Calculated properties

Formula & Space group & Method & Remark & Formation energy [eV atom⁻¹] \\
\hline
tetragonal ordered LaPt$_{2}$Ga$_{0.5}$Al$_{1.5}$ & No. 115 & DFT-PBEsol & - & -1.06 \\
hexagonal Ag$_{2}$AlCa & No. 194 & DFT-PBEsol & - & -0.29 \\
TaNb2MoS8 & P-6m2 & HSE06+D3(BJ) & doubtful: it includes the strain energy of another functional's geometry & -1.17 \\
Rb3RhH6 & Fm-3m & PET-OMat-S (machine-learned potential) & - & -0.31 \\
tetragonal ScSi$_{4}$TiZr$_{4}$ & No. 83 & DFT (r2SCAN) & - & -0.89 \\
monoclinic Cl$_{8}$Cs$_{2}$Hg$_{2}$Pd & No. 12 & WC & - & -1.39 \\
PbCdSn2Se4 & Imma & PET-OMat-S (machine-learned potential) & - & -0.47 \\
Ga5AlN4Sb2 & P3m1 & DFT (r2SCAN) & - & -0.39 \\
rhombohedral Co$_{2}$CuHf$_{4}$ & No. 166 & hybrid DFT (HSE06) & doubtful: it includes the strain energy of another functional's geometry & 0.00 \\
orthorhombic AuCu$_{2}$Ni$_{3}$Sn$_{2}$ & No. 38 & DFT-PBEsol & - & -0.09 \\
YAg4Ga & Cmmm & PET-OMat-S (machine-learned potential) & - & -0.21 \\
CaIn2Pb & P4/mmm & DFT-PBEsol & - & -0.37 \\
tetragonal HfIr$_{2}$Y & No. 123 & DFT-PBEsol & - & -0.83 \\
C28H10F8Te4 & P21/c & DFT (LDA) & doubtful: it includes the strain energy of another functional's geometry & -0.13 \\
tetragonal CoIn$_{3}$Ni$_{2}$ & No. 123 & DFT (r2SCAN) & - & -0.04 \\
orthorhombic CoCuS$_{2}$Y$_{4}$ & No. 38 & DFT (r2SCAN) & - & -1.22 \\